First-principles data

Within DFT-r2SCAN, Ca2MoRuO6 (calcium molybdenum ruthenium oxide) (#12) is found to have a mass density of 5.536 g cm⁻³, a mean nearest-neighbor separation of 2.062 angstrom, an a-axis lattice constant of 10.21 angstrom, a b-axis lattice constant of 2.961 angstrom, a c-axis length of 7.402 angstrom and a lattice angle β of the conventional cell of 90.27 deg.
Within DFT-r2SCAN, LiCoC4O4 (#119) is found to have a mass density of 2.245 g cm⁻³, a mean nearest-neighbor separation of 1.330 angstrom, an a-axis lattice constant of 7.681 angstrom, a c-axis length of 4.462 angstrom and a mean Li-site bond distance (CN = 4) of 2.176 angstrom.